formula & space group & method & result \\
\hline
Fe₆MnNi₇ & P4/mmm & DFT-PBEsol & energy of formation -0.03 eV/atom \\
Lu₃Ni₂Pd & P4/mmm & hybrid DFT (HSE06) & theoretical band gap 0.00 eV \\
FeGa₂MnPt₄ & P4/mmm & DFT-PBEsol & lowest optical phonon at the zone centre (negative if imaginary) 65.87 cm⁻¹ \\
BEr₃Pb & Pm3̄m & DFT-PBEsol & density of states within about 0.2 eV of the Fermi level 3.387 states/eV per atom; spin polarisation near the Fermi level -82.28 %; largest spin moment on one atom 2.590 μB \\
MoRu₅TaW & Cm & hybrid DFT (HSE06) & volume 14.4 Å³/atom \\
AuGaS2 & I-42d & DFT (r2SCAN) & theoretical smallest direct gap 0.341 eV \\
BrCl₃CuFe & P1 & PET-OMat-S (machine-learned potential) & bulk modulus 6 GPa \\
Al₂Ga₃N₂Sb₃ & Cm & TASK & density of states within about 0.2 eV of the Fermi level 0.062 states/eV per atom \\